With r2SCAN, we obtain for a Ga atom (with a share of the trapped electrons; neighbours O at 1.91, 1.92 and 1.96 Å; nearest metal Ga at 2.48 Å; 1.51 Å from the defect) at an O vacancy (charge 0; the missing O was bonded to 3 Ga; nearest metals Ga at 1.5 Å, Ga at 1.5 Å, Ga at 3.4 Å, Ga at 3.7 Å and Ga at 3.7 Å) in amorphous ternary oxide containing indium and gallium in a mole ratio of 1 to 5 (remark: such values missed their lab check; a learned potential made the glass; includes a lasting rearrangement of the glass) a ⁷¹Ga quadrupole coupling constant (C_Q) of -28.8 MHz and an electric-field-gradient (EFG) asymmetry η of 0.38.
Calculations on a Ga atom (bonded to 4 O at 1.82 to 1.88 Å) in amorphous Ga-Zn oxide (Ga:Zn = 5:1) (defect-free, quenched sample 4) with r2SCAN (remark: such values missed their lab check; a learned potential made the glass) yield a ⁷¹Ga quadrupole coupling constant (C_Q) of 14.0 MHz and an electric-field-gradient (EFG) asymmetry η of 0.26.
Calculations on a Ga atom (bonded to 4 O; 3.44 Å from the defect) at an O vacancy holding two H (charge +2; as one H on metal and a hydroxyl; the missing O was bonded to 2 Ga and 2 Zn; nearest metals Ga at 1.7 Å, Ga at 2.3 Å, Zn at 2.4 Å, Zn at 2.5 Å and Ga at 3.5 Å) in amorphous ternary oxide containing gallium and zinc in a mole ratio of 2 to 1 with HSE06 on r2SCAN geometries (remark: such values missed their lab check; a learned potential made the glass) yield a ⁷¹Ga quadrupole coupling constant (C_Q) of 23.2 MHz.
Calculations on a Ga atom (bonded to 4 O at 1.78 to 1.89 Å) in amorphous Ga2O3 (defect-free, quenched sample 8) with r2SCAN (remark: such values missed their lab check; a learned potential made the glass) yield a ⁷¹Ga quadrupole coupling constant (C_Q) of -23.6 MHz and an electric-field-gradient (EFG) asymmetry η of 0.65.
Calculations on a Ga atom (neighbours O at 1.86, 1.88 and 1.89 Å; H at 1.56 Å; nearest metal Ga at 3.03 Å; 1.56 Å from the defect) at an O vacancy holding one H (charge -1; as H on metal; the missing O was bonded to 2 Ga and 1 Zn; nearest metals Ga at 1.7 Å, Ga at 2.0 Å, Zn at 2.2 Å, Ga at 3.6 Å and Ga at 3.6 Å) in amorphous ternary oxide containing gallium and zinc in a mole ratio of 1 to 1 with LAK on r2SCAN geometries (remark: such values missed their lab check; a learned potential made the glass; metals trap two of the electrons) yield a ⁷¹Ga quadrupole coupling constant (C_Q) of -16.5 MHz and an electric-field-gradient (EFG) asymmetry η of 0.68.
Calculations on a Ga atom (bonded to 5 O at 1.88 to 2.04 Å) in In-Ga-Zn oxide (amorphous, 1:4:1 metal atomic ratio) (pristine, quenched model 3) with HSE06 on r2SCAN geometries (remark: such values missed their lab check; a learned potential made the glass) yield a ⁷¹Ga quadrupole coupling constant (C_Q) of -14.6 MHz.
Calculations on a Ga atom (neighbours O at 1.86, 1.88 and 1.94 Å; H at 1.54 Å; nearest metal Ga at 3.12 Å; 1.54 Å from the defect) at interstitial H (charge -1; as H on metal; nearest metals Ga at 1.5 Å, Ga at 2.5 Å, Ga at 3.0 Å, Ga at 3.1 Å and Ga at 3.3 Å) in amorphous ternary oxide containing indium and gallium in a mole ratio of 1 to 2 with LAK on r2SCAN geometries (remark: such values missed their lab check; a learned potential made the glass; usually not the lowest form at this charge) yield a ⁷¹Ga quadrupole coupling constant (C_Q) of -32.3 MHz and an electric-field-gradient (EFG) asymmetry η of 0.82.
With r2SCAN, we obtain for a Ga atom (bonded to 4 O; 2.88 Å from the defect) at an O vacancy with one H 3.3 Å away (charge -1; as H on metal; the missing O was bonded to 1 In and 2 Ga; the metals nearest to the vacant site are In at 1.5 Å, Ga at 1.7 Å, Ga at 2.7 Å, Ga at 3.5 Å and In at 3.7 Å) in amorphous ternary oxide containing indium and gallium in a mole ratio of 1 to 1 (remark: such values missed their lab check; a learned potential made the glass; metals trap two of the electrons, and in HSE06 such forms are almost never as stable as charge +1) a ⁷¹Ga quadrupole coupling constant (C_Q) of 31.3 MHz and an electric-field-gradient (EFG) asymmetry η of 0.26.
Calculations on a Ga atom (bonded to 4 O; 3.88 Å from the defect) at an O vacancy holding one H (charge -1; as H on metal; the missing O was bonded to 4 Zn; nearest metals Zn at 1.6 Å, Zn at 1.7 Å, Zn at 1.7 Å, Zn at 2.2 Å and Zn at 3.5 Å) in amorphous ternary oxide containing gallium and zinc in a mole ratio of 1 to 5 with LAK on r2SCAN geometries (remark: such values missed their lab check; a learned potential made the glass; metals trap two of the electrons, and in HSE06 such forms are almost never as stable as charge +1) yield a ⁷¹Ga quadrupole coupling constant (C_Q) of 28.6 MHz.
Calculations on a Ga atom (bonded to 4 O at 1.82 to 1.88 Å) in In-Ga-Zn oxide (amorphous, 1:2:1 metal atomic ratio) (pristine, quenched model 5) with r2SCAN (remark: such values missed their lab check; a learned potential made the glass) yield a ⁷¹Ga quadrupole coupling constant (C_Q) of 16.4 MHz and an electric-field-gradient (EFG) asymmetry η of 0.49.
Calculations on a Ga atom (bonded to 4 O; 3.70 Å from the defect) at an O vacancy with one H 2.7 Å away (charge -1; as H on metal; the missing O was bonded to 2 In and 1 Zn; the metals nearest to the vacant site are Zn at 1.7 Å, In at 1.7 Å, In at 2.3 Å, Zn at 3.2 Å and In at 3.3 Å) in amorphous InGaZnO4 of low density (5.53 g/cm³) with HSE06 on r2SCAN geometries (remark: such values missed their lab check; a learned potential made the glass; metals trap two of the electrons, and in HSE06 such forms are almost never as stable as charge +1) yield a ⁷¹Ga quadrupole coupling constant (C_Q) of -18.5 MHz.
With r2SCAN, we obtain for a Ga atom (neighbours O at 1.84, 1.85, 1.86 and 1.98 Å; nearest metal In at 2.99 Å; 2.72 Å from the defect) at interstitial H (charge +1; as a hydroxyl; nearest metals In at 2.6 Å, In at 2.7 Å, Ga at 2.7 Å, In at 2.8 Å and In at 3.0 Å) in amorphous In-Ga-Zn oxide (In:Ga:Zn = 2:1:2) (remark: such values missed their lab check; a learned potential made the glass) a ⁷¹Ga quadrupole coupling constant (C_Q) of 32.5 MHz and an electric-field-gradient (EFG) asymmetry η of 0.25.
With LAK on r2SCAN geometries, we obtain for a Ga atom (bonded to 5 O; 3.91 Å from the defect) (the lower in coupling of 2 such) at an O vacancy holding two H (charge +2; as one H on metal and a hydroxyl; the missing O was bonded to 1 In and 2 Ga; nearest metals Ga at 1.9 Å, In at 2.1 Å, Ga at 2.5 Å, In at 3.1 Å and Ga at 3.5 Å) in In-Ga-Zn oxide (amorphous, 2:3:1 metal atomic ratio) (remark: such values missed their lab check; a learned potential made the glass) a ⁷¹Ga quadrupole coupling constant (C_Q) of -13.9 MHz.
Calculations on a Ga atom (bonded to 4 O; 3.66 Å from the defect) at an O vacancy (charge 0; the missing O was bonded to 1 In and 2 Ga; nearest metals Ga at 1.7 Å, Ga at 2.0 Å, In at 2.4 Å, In at 2.9 Å and Ga at 3.7 Å) in amorphous ternary oxide containing indium and gallium in a mole ratio of 2 to 1 with r2SCAN (remark: such values missed their lab check; a learned potential made the glass; it may ionize in a larger cell) yield a ⁷¹Ga quadrupole coupling constant (C_Q) of -15.3 MHz and an electric-field-gradient (EFG) asymmetry η of 0.84.
With LAK on r2SCAN geometries, we obtain for a Ga atom (bonded to 6 O; 2.43 Å from the defect) at interstitial H (charge +1; as a hydroxyl; nearest metals Ga at 2.4 Å, In at 2.6 Å, In at 2.7 Å, In at 2.8 Å and In at 3.1 Å) in amorphous ternary oxide containing indium and gallium in a mole ratio of 3 to 1 (remark: such values missed their lab check; a learned potential made the glass) a ⁷¹Ga quadrupole coupling constant (C_Q) of 13.4 MHz.